{"compound": "delta-WN", "method": "PET-OMAD-S (machine-learned potential)", "shear modulus (VRH average) [GPa]": 116.8, "VRH Young's modulus [GPa]": 316.4, "energy relative to the Pnma phase [meV per atom]": 97.06, "polycrystalline Poisson's ratio ν (Hill average)": 0.354, "polycrystalline longitudinal sound velocity [km s⁻¹]": 5.636, "aggregate shear-wave velocity V_S [km s⁻¹]": 2.681, "experimental value": "WN (phase not stated): Young's modulus = 390 GPa (single crystal)"}
{"compound": "hexagonal GaNb4C2As", "space_group": "P-6m2", "method": "PET-OMAD-S (machine-learned potential)", "shear modulus (VRH average) [GPa]": 101.7, "VRH Young's modulus [GPa]": 256.6, "second-order elastic constant C11 [GPa]": 289.1, "second-order elastic constant C12 [GPa]": 98.24, "second-order elastic constant C13 [GPa]": 143.0, "second-order elastic constant C33 [GPa]": 273.8}
{"compound": "TaPd2Au", "space_group": "R-3m", "method": "PET-MAD-S 1.6 (machine-learned potential)", "shear modulus (VRH average) [GPa]": 31.69, "VRH Young's modulus [GPa]": 88.55, "second-order elastic constant C11 [GPa]": 180.5, "second-order elastic constant C12 [GPa]": 122.5, "second-order elastic constant C13 [GPa]": 115.2, "second-order elastic constant C33 [GPa]": 229.2}
{"compound": "Sc4SbTe3", "space_group": "Pmm2", "method": "MACE-MPA-0 (machine-learned potential)", "shear modulus (VRH average) [GPa]": 36.33, "VRH Young's modulus [GPa]": 91.63, "polycrystalline Poisson's ratio ν (Hill average)": 0.261, "polycrystalline longitudinal sound velocity [km s⁻¹]": 4.509, "aggregate shear-wave velocity V_S [km s⁻¹]": 2.564, "elastic Debye temperature θ_D [K]": 287.6}
{"compound": "orthorhombic Cu3Mg", "space_group": "Pmmn", "method": "EAM (force field)", "remark": "doubtful: it relaxed to a cell whose proportions differ from the given one's by over 8%", "shear modulus (VRH average) [GPa]": 24.56, "VRH Young's modulus [GPa]": 68.37, "polycrystalline Poisson's ratio ν (Hill average)": 0.392, "polycrystalline longitudinal sound velocity [km s⁻¹]": 4.804, "aggregate shear-wave velocity V_S [km s⁻¹]": 2.027, "elastic Debye temperature θ_D [K]": 277.1}
{"compound": "NaBaZnBi", "space_group": "F-43m", "method": "DFT (PBEsol)", "shear modulus (VRH average) [GPa]": 11.86, "VRH Young's modulus [GPa]": 30.92, "second-order elastic constant C11 [GPa]": 42.54, "second-order elastic constant C12 [GPa]": 18.07, "second-order elastic constant C44 [GPa]": 11.62}
{"compound": "orthorhombic Fe2CdO4", "space_group": "Imma", "system": "on the lattice of MgFe2O4", "method": "SevenNet-l3i5 (machine-learned potential)", "shear modulus (VRH average) [GPa]": 39.42, "VRH Young's modulus [GPa]": 111.2, "polycrystalline Poisson's ratio ν (Hill average)": 0.410, "polycrystalline longitudinal sound velocity [km s⁻¹]": 6.443, "aggregate shear-wave velocity V_S [km s⁻¹]": 2.517, "elastic Debye temperature θ_D [K]": 382.1}
{"compound": "hexagonal SnCu2Sb", "space_group": "P-6m2", "method": "PET-OMat-S (machine-learned potential)", "shear modulus (VRH average) [GPa]": 25.37, "VRH Young's modulus [GPa]": 68.32, "second-order elastic constant C11 [GPa]": 101.3, "second-order elastic constant C12 [GPa]": 63.63, "second-order elastic constant C13 [GPa]": 56.54, "second-order elastic constant C33 [GPa]": 113.1}
{"compound": "orthorhombic VCa2O3", "space_group": "Immm", "method": "PET-OMat-S (machine-learned potential)", "shear modulus (VRH average) [GPa]": 80.49, "VRH Young's modulus [GPa]": 195.8, "polycrystalline Poisson's ratio ν (Hill average)": 0.216, "polycrystalline longitudinal sound velocity [km s⁻¹]": 7.598, "aggregate shear-wave velocity V_S [km s⁻¹]": 4.570, "elastic Debye temperature θ_D [K]": 642.3}
{"compound": "tetragonal ZnZr4Hf", "space_group": "P4/mmm", "method": "PET-OMat-S (machine-learned potential)", "shear modulus (VRH average) [GPa]": 39.44, "VRH Young's modulus [GPa]": 103.3, "second-order elastic constant C11 [GPa]": 138.8, "second-order elastic constant C12 [GPa]": 55.74, "second-order elastic constant C13 [GPa]": 75.79, "second-order elastic constant C33 [GPa]": 122.0}
{"compound": "trigonal Al4In2As5Sb", "space_group": "P3m1", "method": "r2SCAN meta-GGA", "shear modulus (VRH average) [GPa]": 35.73, "VRH Young's modulus [GPa]": 90.60, "second-order elastic constant C11 [GPa]": 116.1, "second-order elastic constant C12 [GPa]": 44.19, "second-order elastic constant C13 [GPa]": 31.44}
{"compound": "orthorhombic ordered Sn0.5Si3.5C", "space_group": "Imm2", "method": "PET-OMat-S (machine-learned potential)", "shear modulus (VRH average) [GPa]": 49.79, "VRH Young's modulus [GPa]": 127.3, "polycrystalline Poisson's ratio ν (Hill average)": 0.278, "polycrystalline longitudinal sound velocity [km s⁻¹]": 6.752, "aggregate shear-wave velocity V_S [km s⁻¹]": 3.743, "elastic Debye temperature θ_D [K]": 494.1}
{"compound": "trigonal Tc3Si2Te6", "space_group": "P-31c", "method": "PET-OMat-S (machine-learned potential)", "shear modulus (VRH average) [GPa]": 28.43, "VRH Young's modulus [GPa]": 74.10, "second-order elastic constant C11 [GPa]": 119.7, "second-order elastic constant C12 [GPa]": 53.46, "second-order elastic constant C13 [GPa]": 47.78, "second-order elastic constant C33 [GPa]": 62.97}
{"compound": "hexagonal Zr8Y", "space_group": "P6/mmm", "method": "MACE-MPA-0 (machine-learned potential)", "shear modulus (VRH average) [GPa]": 39.83, "VRH Young's modulus [GPa]": 103.6, "second-order elastic constant C11 [GPa]": 150.7, "second-order elastic constant C12 [GPa]": 64.54, "second-order elastic constant C13 [GPa]": 49.59, "second-order elastic constant C33 [GPa]": 151.8}
{"compound": "hexagonal LuMg6Ca", "space_group": "P-6m2", "method": "MACE-MPA-0 (machine-learned potential)", "shear modulus (VRH average) [GPa]": 12.10, "VRH Young's modulus [GPa]": 32.64, "second-order elastic constant C11 [GPa]": 49.18, "second-order elastic constant C12 [GPa]": 37.01, "second-order elastic constant C13 [GPa]": 19.37, "second-order elastic constant C33 [GPa]": 74.46}
{"compound": "orthorhombic CoMn", "space_group": "Cmmm", "method": "PET-OMat-S (machine-learned potential)", "remark": "not the ground state", "shear modulus (VRH average) [GPa]": 102.3, "VRH Young's modulus [GPa]": 242.9, "polycrystalline Poisson's ratio ν (Hill average)": 0.187, "polycrystalline longitudinal sound velocity [km s⁻¹]": 5.521, "aggregate shear-wave velocity V_S [km s⁻¹]": 3.426, "elastic Debye temperature θ_D [K]": 508.0}